Simulation summary

## non-crystalline In–Ga–Zn oxide with [In]:[Ga]:[Zn] = 3:2:1, O atom (bonded to 2 In and 2 Zn; to 3 In and 2 Zn without the defect; 3.49 Å from the defect) at an O vacancy holding two H (charge +2; as one H on metal and a hydroxyl; the missing O was bonded to 2 In and 1 Ga; nearest metals In at 2.0 Å, In at 2.1 Å, Ga at 2.8 Å, Ga at 3.0 Å and Ga at 3.4 Å)
DFT-r2SCAN results
remark: not checked against measurements; a learned potential made the glass; without the cell's charged background, about 0.2 eV higher per unit of positive charge; with the core hole its sign may differ
initial-state contribution to the O 1s binding energy shift from the average over O atoms in the defect-free film: -0.64 eV
initial-state O 1s core-level binding energy shift relative to the same atom in the defect-free structure: -0.21 eV

## amorphous In-Ga-O with In:Ga = 1:2, O atom (bonded to 1 In and 2 Ga; 3.48 Å from the defect) (the higher in shift of 2 such) at an O vacancy (charge 0; the missing O was bonded to 3 Ga; nearest metals Ga at 1.6 Å, Ga at 2.0 Å, Ga at 2.1 Å, In at 3.3 Å and Ga at 3.4 Å)
DFT-r2SCAN results
remark: not checked against measurements; a learned potential made the glass; includes a lasting rearrangement of the glass; with the core hole its sign may differ
initial-state contribution to the O 1s binding energy shift from the average over O atoms in the defect-free film: 0.03 eV
initial-state O 1s core-level binding energy shift relative to the same atom in the defect-free structure: 0.23 eV